We ran r2SCAN on CdMgS2 in R3m, rhombohedral and found that its lowest optical-branch frequency at the BZ center (negative for an imaginary mode) is 61.03 cm^-1, its mean phonon thermal conductivity κph at a temperature of 300 K is 13.19 W/m-K, its κph(300 K) perpendicular to the c axis is 14.98 W/m-K, its lattice contribution to the c-axis thermal conductivity at 300 K is 9.594 W/m-K and its mean phonon thermal conductivity κph at 300 K, excluding phonon-isotope scattering is 13.73 W/m-K.
We ran vdW-DF3-opt1 on Al4InSbAs4 in R3m, rhombohedral and found that its calculated direct band gap is 0.504 eV.
We ran r2SCAN on YAl2GaN4 in Pm (remark: without LO-TO splitting) and found that its highest Γ-point phonon frequency is 754 cm^-1.
We ran mTASK on HgLiCl3 in C2/m, monoclinic (remark: doubtful) and found that its harmonic average of the effective mass of holes over crystal directions is 1.627 m₀.
When CuTa5 in Cmmm, orthorhombic is calculated with PET-MAD-S 1.6 (machine-learned potential), the heat of formation is 0.1 eV atom⁻¹.
When GaAlAsSb in Cc, monoclinic is calculated with PBEsol, the calculated direct band gap is 0.863 eV.
We ran PBEsol on GaZnSrBa in R3m, rhombohedral and found that its heat of formation is -0.3 eV atom⁻¹.
When Y2NBi in P4/nmm, tetragonal (under biaxial strain of -2% in the (110) plane) is calculated with HSE12+SOC, the mean density of states in a window of roughly ±0.2 eV centred on EF is 0.028 states/eV per atom, the strain energy per atom is 11.88 meV/atom and the mean biaxial stress (tension positive) is -4.295 GPa.
We ran TASK on Fe2LaGe2 in I4/mmm, tetragonal (uniaxial strain ∥ [100]: +1.6%) and found that its mean density of states in a window of roughly ±0.2 eV centred on EF is 0.623 states/eV per atom.
We ran HSE06 on Mg2HgZn2Te5 in R3m and found that its lowest optical-branch frequency at the BZ center (negative for an imaginary mode) is 19.66 cm^-1.
We ran SCAN0 on Al4Te4BrClI2 in P1 and found that its calculated direct band gap is 3.728 eV.
We ran HISS on Cu2CoCrO4 in C2/m and found that its maximum site-projected spin moment is 2.591 Bohr magnetons.
When Mg2Sr3As4 in C2/m, monoclinic is calculated with PBEsol, the volume is 26 A^3/atom.
When Al2CuTi in P4/mmm, tetragonal (using the ScCuAl2 cell parameters) is calculated with PBEsol, the lowest optical-branch frequency at the BZ center (negative for an imaginary mode) is 117.8 cm^-1.
When MgK2GeSe4 in I-42m, tetragonal is calculated with r2SCAN, the volume is 27 A^3/atom.
When BaMg2O3 in Immm (at 12 GPa) is calculated with r2SCAN, the volume is 12 A^3/atom.